Computed values

the aqueous conversion of [Cu(CN)2(H2O)]⁻ (T-shaped, singlet, ligand bound by 2 C) to [Cu(CN)2]⁻ (linear, singlet, ligand bound by 2 C), balanced by liquid water; ligand, in any protonation state: cyanide
functional: r2SCAN-D4/SMD//B3LYP-D4 with no outer waters
remark: not checked against measurements
Gibbs energy change under standard-state conditions at 25 °C: 0.1 kJ mol⁻¹

the aqueous conversion of [Sr(C2O4)(OH)(H2O)5]⁻ (distorted dodecahedral, singlet, ligand bound by 2 carboxyl O) to [Sr(C2O4)(OH)(H2O)6]⁻ (square antiprismatic, singlet, ligand bound by 1 carboxyl O), balanced by liquid water; ligand, in any protonation state: oxalate
functional: PBE0-D3(BJ)/SMD//B3LYP-D4 with no outer waters
remark: not checked against measurements
Gibbs energy change under standard-state conditions at 25 °C: 7.0 kJ mol⁻¹

aqueous conversion of [Ba(C3H2O4)(H2O)8] (tricapped trigonal prismatic, singlet, ligand bound by 1 carboxyl O) to [Ba(C3H2O4)(H2O)7] (dodecahedral, singlet, ligand bound by 1 carboxyl O), balanced by liquid water; ligand, in any protonation state: malonate
functional: PBE0-D3(BJ)/SMD//B3LYP-D4 with no outer waters
remark: not checked against measurements
Gibbs energy change under standard-state conditions at 25 °C: -17.3 kJ mol⁻¹

aqueous conversion of [TiCl(OH)4(H2O)]²⁻ (octahedral, doublet) to [TiCl(OH)4]²⁻ (trigonal bipyramidal, doublet), reaction balanced with liquid water
functional: ωB97M-V/SMD//B3LYP-D4 with 12 explicit outer waters and a learned potential's vibrations
remark: not checked against measurements; unsure by about 10 kJ/mol
Gibbs energy change under standard-state conditions at 25 °C: 12.0 kJ mol⁻¹

aqueous conversion of [Fe(C2O4)(OH)(H2O)3]⁻ (octahedral, quintet, ligand bound by 2 carboxyl O) to [Fe(C2O4)(OH)(H2O)]⁻ (tetrahedral, quintet, ligand bound by 2 carboxyl O), balanced by liquid water; ligand, in any protonation state: oxalate
functional: LC-ωPBE-D3(BJ)/SMD//B3LYP-D4 with no outer waters
remark: not checked against measurements
Gibbs energy change under standard-state conditions at 25 °C: -1.8 kJ mol⁻¹

aqueous conversion of [Fe(C4H4O6)(OH)(H2O)3]⁻ (distorted trigonal bipyramidal, quintet, ligand bound by 1 carboxyl O, protonated at alcohol O ×2) to [Fe(C4H3O6)(H2O)3]⁻ (octahedral, quintet, ligand bound by 1 alcohol O, 1 alcohol OH and 1 carboxyl O, protonated at coordinated alcohol O), balanced by liquid water; ligand, in any protonation state: L-tartrate
functional: r2SCAN-D4/SMD//B3LYP-D4 with no outer waters
remark: not checked against measurements
Gibbs energy change under standard-state conditions at 25 °C: 7.8 kJ mol⁻¹

aqueous conversion of [La(C6H5O2)(H2O)8]²⁺ (tricapped trigonal prismatic, singlet, ligand bound by 1 phenolic O, protonated at phenolic O) to [La(C6H5O2)(H2O)6]²⁺ (dodecahedral, singlet, ligand bound by 1 phenolic O and 1 phenolic OH, protonated at coordinated phenolic O), balanced by liquid water; ligand, in any protonation state: catecholate
functional: r2SCAN-D4/SMD//B3LYP-D4 with no outer waters
remark: not checked against measurements
Gibbs energy change under standard-state conditions at 25 °C: -15.4 kJ mol⁻¹

the aqueous conversion of [Fe(NO3)(OH)(H2O)4] (octahedral, quintet, ligand bound by 1 O) to [Fe(NO3)(OH)(H2O)3] (octahedral, quintet, ligand bound by 2 O), balanced by liquid water; ligand, in any protonation state: nitrate
functional: r2SCAN-D4/SMD//B3LYP-D4 with no outer waters
remark: not checked against measurements
Gibbs energy change under standard-state conditions at 25 °C: -10.0 kJ mol⁻¹

the aqueous conversion of [Ce(HPO4)(H2PO4)(H2O)4] (distorted pentagonal bipyramidal, doublet, ligand bound by 3 phosphoryl O, protonated at phosphoryl O ×3) to [Ce(HPO4)(H2PO4)(H2O)7] (tricapped trigonal prismatic, doublet, ligand bound by 2 phosphoryl O, protonated at phosphoryl O ×3), balanced by liquid water; ligand, in any protonation state: phosphate
functional: LC-ωPBE-D3(BJ)/SMD//B3LYP-D4 with no outer waters
remark: not checked against measurements
Gibbs energy change under standard-state conditions at 25 °C: 30.6 kJ mol⁻¹

the aqueous conversion of [Mg(C2H5O7P2)(H2O)4]⁻ (octahedral, singlet, ligand bound by 2 phosphoryl O, protonated at alcohol O and phosphoryl O) to [Mg(C2H5O7P2)(H2O)3]⁻ (square pyramidal, singlet, ligand bound by 2 phosphoryl O, protonated at alcohol O and phosphoryl O), balanced by liquid water; ligand, in any protonation state: 1-hydroxyethane-1,1-diphosphonate
functional: ωB97M-V/SMD//B3LYP-D4 with no outer waters
remark: not checked against measurements
Gibbs energy change under standard-state conditions at 25 °C: 18.1 kJ mol⁻¹

aqueous conversion of [As(C2H4NO2)(OH)3]⁻ (seesaw, singlet, ligand bound by 1 amine N) to [AsO(C2H4NO2)(OH)]⁻ (trigonal pyramidal, singlet, ligand bound by 1 amine N), balanced by liquid water; ligand, in any protonation state: glycinate
functional: ωB97M-V/SMD//B3LYP-D4 with no outer waters
remark: not checked against measurements
Gibbs energy change under standard-state conditions at 25 °C: 10.7 kJ mol⁻¹

aqueous conversion of [Ag(C3H3O4)(H2O)3] (tetrahedral, singlet, ligand bound by 1 carboxyl O, protonated at carboxyl O) to [Ag(C3H3O4)(H2O)2] (T-shaped, singlet, ligand bound by 1 carboxyl O, protonated at carboxyl O), balanced by liquid water; ligand, in any protonation state: malonate
functional: ωB97M-V/SMD//B3LYP-D4 with 12 explicit outer waters and a learned potential's vibrations
remark: not checked against measurements; unsure by about 10 kJ/mol
Gibbs energy change under standard-state conditions at 25 °C: 17.0 kJ mol⁻¹

aqueous conversion of [Ru(C4H3O6)(OH)(H2O)2] (octahedral, triplet, ligand bound by 1 alcohol O and 2 carboxyl O, protonated at alcohol O) to [Ru(C4H4O6)(OH)2(H2O)2] (octahedral, singlet, ligand bound by 1 alcohol O and 1 carboxyl O, protonated at alcohol O and carboxyl O), balanced by liquid water; ligand, in any protonation state: L-tartrate
functional: LC-ωPBE-D3(BJ)/SMD//B3LYP-D4 with no outer waters
remark: not checked against measurements
Gibbs energy change under standard-state conditions at 25 °C: 34.9 kJ mol⁻¹

aqueous conversion of [WF(OH)3(H2O)2] (distorted octahedral, triplet) to [WF(OH)3(H2O)] (trigonal bipyramidal, triplet), reaction balanced with liquid water
functional: LC-ωPBE-D3(BJ)/SMD//B3LYP-D4 with no outer waters
remark: not checked against measurements
Gibbs energy change under standard-state conditions at 25 °C: -0.1 kJ mol⁻¹

aqueous conversion of [Zr(C3H7NO2)(OH)4(H2O)] (distorted octahedral, singlet, ligand bound by 1 carboxyl O, protonated at amine N) to [Zr(C3H6NO2)(OH)3(H2O)] (octahedral, singlet, ligand bound by 1 amine N and 1 carboxyl O), balanced by liquid water; ligand, in any protonation state: β-alaninate
functional: r2SCAN-D4/SMD//B3LYP-D4 with no outer waters
remark: not checked against measurements
Gibbs energy change under standard-state conditions at 25 °C: -0.1 kJ mol⁻¹

aqueous conversion of [Zn(C10H13N2O8)]⁻ (distorted octahedral, singlet, ligand bound by 2 amine N and 4 carboxyl O, protonated at carboxyl O) to [Zn(C10H13N2O8)(H2O)]⁻ (octahedral, singlet, ligand bound by 2 amine N and 3 carboxyl O, protonated at carboxyl O), balanced by liquid water; ligand, in any protonation state: ethylenediaminetetraacetate
functional: LC-ωPBE-D3(BJ)/SMD//B3LYP-D4 with no outer waters
remark: not checked against measurements
Gibbs energy change under standard-state conditions at 25 °C: 20.2 kJ mol⁻¹

the aqueous conversion of [Fe(C3H2O4)2(H2O)2]²⁻ (octahedral, quintet, ligand bound by 4 carboxyl O) to [Fe(C3H2O4)2(H2O)]²⁻ (square pyramidal, quintet, ligand bound by 4 carboxyl O), balanced by liquid water; ligand, in any protonation state: malonate
functional: LC-ωPBE-D3(BJ)/SMD//B3LYP-D4 with no outer waters
remark: not checked against measurements
Gibbs energy change under standard-state conditions at 25 °C: 2.3 kJ mol⁻¹

aqueous conversion of [WO2(H2SiO4)(H3SiO4)(OH)(H2O)]²⁻ (distorted octahedral, singlet, ligand bound by 2 O, protonated at O ×5) to [WO3(H3SiO4)2]²⁻ (trigonal bipyramidal, singlet, ligand bound by 2 O, protonated at O ×6), balanced by liquid water; ligand, in any protonation state: silicate
functional: r2SCAN-D4/SMD//B3LYP-D4 with no outer waters
remark: not checked against measurements
Gibbs energy change under standard-state conditions at 25 °C: -1.3 kJ mol⁻¹

aqueous conversion of [Au(C2H6NO)(H2O)2]²⁺ (square planar, singlet, ligand bound by 1 alcohol O and 1 amine N) to [Au(C2H7NO)(OH)(H2O)]²⁺ (square planar, singlet, ligand bound by 1 alcohol OH and 1 amine N, protonated at coordinated alcohol O), balanced by liquid water; ligand, in any protonation state: ethanolamine
functional: r2SCAN-D4/SMD//B3LYP-D4 with no outer waters
remark: not checked against measurements
Gibbs energy change under standard-state conditions at 25 °C: 7.0 kJ mol⁻¹

aqueous conversion of [Sn(HPO4)(OH)(H2O)]⁻ (distorted trigonal pyramidal, singlet, ligand bound by 1 phosphoryl O, protonated at phosphoryl O) to [Sn(HPO4)(OH)]⁻ (trigonal pyramidal, singlet, ligand bound by 2 phosphoryl O, protonated at phosphoryl O), balanced by liquid water; ligand, in any protonation state: phosphate
functional: LC-ωPBE-D3(BJ)/SMD//B3LYP-D4 with no outer waters
remark: not checked against measurements
Gibbs energy change under standard-state conditions at 25 °C: 6.0 kJ mol⁻¹

aqueous conversion of [GeF(OH)(H2O)2] (seesaw, singlet) to [GeF(OH)] (bent, singlet), reaction balanced with liquid water
functional: r2SCAN-D4/SMD//B3LYP-D4 with no outer waters
remark: not checked against measurements
Gibbs energy change under standard-state conditions at 25 °C: 4.8 kJ mol⁻¹

aqueous conversion of [MoO3(C6H5O3)(H2O)]⁻ (distorted octahedral, singlet, ligand bound by 1 carbonyl O and 1 phenolic O) to [MoO3(C6H5O3)]⁻ (trigonal bipyramidal, singlet, ligand bound by 1 carbonyl O and 1 phenolic O), balanced by liquid water; ligand, in any protonation state: maltolate
functional: LC-ωPBE-D3(BJ)/SMD//B3LYP-D4 with no outer waters
remark: not checked against measurements
Gibbs energy change under standard-state conditions at 25 °C: -14.4 kJ mol⁻¹

the aqueous conversion of [Pb(C2H5O7P2)(H2O)3]⁻ (square pyramidal, singlet, ligand bound by 2 phosphoryl O, protonated at alcohol O and phosphoryl O) to [Pb(C2H5O7P2)(H2O)3]⁻ (pentagonal pyramidal, singlet, ligand bound by 3 phosphoryl O, protonated at alcohol O and phosphoryl O), ligand, in any protonation state: 1-hydroxyethane-1,1-diphosphonate
functional: ωB97M-V/SMD//B3LYP-D4 with 12 explicit outer waters and a learned potential's vibrations
remark: not checked against measurements; unsure by about 10 kJ/mol
Gibbs energy change under standard-state conditions at 25 °C: 25.0 kJ mol⁻¹

aqueous conversion of [ReO3(C2H4NO2)(H2O)] (distorted octahedral, singlet, ligand bound by 1 amine N and 1 carboxyl O) to [ReO3(C2H4NO2)] (trigonal bipyramidal, singlet, ligand bound by 1 amine N and 1 carboxyl O), balanced by liquid water; ligand, in any protonation state: glycinate
functional: PBE0-D3(BJ)/SMD//B3LYP-D4 with no outer waters
remark: not checked against measurements
Gibbs energy change under standard-state conditions at 25 °C: 8.8 kJ mol⁻¹